Calculated properties

crystal & symmetry & case & theory & result \\
\hline
CsSrH2F & P4/mmm & - & SOGGA & lowest zone-center optical phonon frequency (negative if imaginary) 32.60 cm⁻¹; one-third of the trace of the high-frequency dielectric tensor 3.073; directionally averaged long-wavelength refractive index 1.753; extraordinary minus ordinary refractive index -0.016 \\
LiNa$_2$P & P6$_3$/mmc & - & PET-MAD-S 1.6+D3(BJ) (machine-learned potential) & lowest zone-center optical phonon frequency (negative if imaginary) 104.3 cm⁻¹ \\
PdNiMo$_2$Ti$_8$ & I4/mmm & - & PET-OMat-S (machine-learned potential) & lowest zone-center optical phonon frequency (negative if imaginary) 50.92 cm⁻¹ \\
SnHgK$_2$Se$_4$ & I$\bar{4}$2m & +1.5% biaxial strain in the (001) plane & r2SCAN & lowest zone-center optical phonon frequency (negative if imaginary) 35.21 cm⁻¹ \\
NiIr$_2$La$_2$ & Immm & +4.5% biaxial strain in the (001) plane & PET-OMat-S (machine-learned potential) & lowest zone-center optical phonon frequency (negative if imaginary) 61.23 cm⁻¹ \\
ordered SrSe$_{0.8}$Te$_{0.2}$ & I4/m & - & PBEsol & lowest zone-center optical phonon frequency (negative if imaginary) 62.70 cm⁻¹; one-third of the trace of the high-frequency dielectric tensor 5.580; mean κ$_{lat}$ (T = 300 K) 6.442 W m-1 K-1; lattice thermal conductivity perpendicular to the c axis at 300 K 6.168 W m-1 K-1; κ$_{ph}$ ∥ c at 300 K 6.990 W m-1 K-1; average lattice thermal conductivity of the isotopically pure crystal at 300 K 6.603 W m-1 K-1 \\
L12 Ni$_3$Mn & - & +1.6% biaxial strain in the (001) plane & r2SCAN & lowest zone-center optical phonon frequency (negative if imaginary) 202.2 cm⁻¹ \\
PtMoNbTi & F$\bar{4}$3m & on the lattice of TiNbMoCo & r2SCAN & lowest zone-center optical phonon frequency (negative if imaginary) 177.2 cm⁻¹ \\
AlIn$_2$P$_2$N & Cm & - & r2SCAN & lowest zone-center optical phonon frequency (negative if imaginary) 83.98 cm⁻¹; mean κ$_{lat}$ (T = 300 K) 24.66 W m-1 K-1; average lattice thermal conductivity of the isotopically pure crystal at 300 K 24.73 W m-1 K-1 \\
PbSn$_2$Si & P3m1 & at 3 GPa & HSE06 & lowest zone-center optical phonon frequency (negative if imaginary) 20.22 cm⁻¹ \\
Cd$_6$SeS$_3$Te$_2$ & C2 & +2.4% shear strain between [100] and [010] & r2SCAN & lowest zone-center optical phonon frequency (negative if imaginary) 36.77 cm⁻¹ \\
Pb$_4$SSe$_2$Te & P2/m & +0.8% biaxial strain in the (001) plane & PET-OMat-S (machine-learned potential) & lowest zone-center optical phonon frequency (negative if imaginary) -50.50 cm⁻¹ \\
Fe$_2$Pt$_5$Ni & I4/mmm & - & r2SCAN & lowest zone-center optical phonon frequency (negative if imaginary) 58.79 cm⁻¹ \\
Pb$_2$SnO$_4$ & P1 & +3% biaxial strain in the (001) plane & rVV10 & lowest zone-center optical phonon frequency (negative if imaginary) 47.13 cm⁻¹ \\
Zn$_4$MgSe$_3$Te$_2$ & R3m & -2% biaxial strain in the (0001) plane & r2SCAN & lowest zone-center optical phonon frequency (negative if imaginary) 27.41 cm⁻¹ \\
KSe & Cmce & - & r2SCAN & lowest zone-center optical phonon frequency (negative if imaginary) 48.41 cm⁻¹; one-third of the trace of the high-frequency dielectric tensor 3.377; directionally averaged long-wavelength refractive index 1.838 \\
B20 RuSi & - & +3% uniaxial strain along [001] & rVV10 & lowest zone-center optical phonon frequency (negative if imaginary) 152.8 cm⁻¹ \\
Lu$_4$Ba$_3$O$_9$ & R32 & +2% biaxial strain in the (0001) plane & r2SCAN & lowest zone-center optical phonon frequency (negative if imaginary) 20.83 cm⁻¹; one-third of the trace of the high-frequency dielectric tensor 3.994; directionally averaged long-wavelength refractive index 1.998; extraordinary minus ordinary refractive index 0.028 \\
CrB$_4$ & Immm & +1.6% biaxial strain in the (001) plane & HSE06 & lowest zone-center optical phonon frequency (negative if imaginary) 336.9 cm⁻¹ \\
Ir$_8$Mn & I4/mmm & - & PBEsol & lowest zone-center optical phonon frequency (negative if imaginary) 111.8 cm⁻¹ \\
Ge$_3$Ga$_3$Sb$_3$SeS$_2$ & P31m & +2% uniaxial strain along [11-20] & HSE06+D3(BJ) & lowest zone-center optical phonon frequency (negative if imaginary) 55.53 cm⁻¹ \\
AgCa$_4$ & I4/m & - & HSE06 & lowest zone-center optical phonon frequency (negative if imaginary) 68.50 cm⁻¹ \\
Mg$_2$BC$_2$ & I4/mmm & - & HSE12 & lowest zone-center optical phonon frequency (negative if imaginary) 231.8 cm⁻¹ \\
Ga$_2$InAlN$_2$As$_2$ & Pm & - & PET-OMat-S (machine-learned potential) & lowest zone-center optical phonon frequency (negative if imaginary) 76.68 cm⁻¹ \\